Within r2SCAN+rVV10, the (11$\bar{2}$0) facet of aluminium monoxycarbide (Al$_2$CO) [P$\bar{6}$m2, hexagonal] (3.5 Å film) is found to have a theoretical direct band gap of 2.788 eV.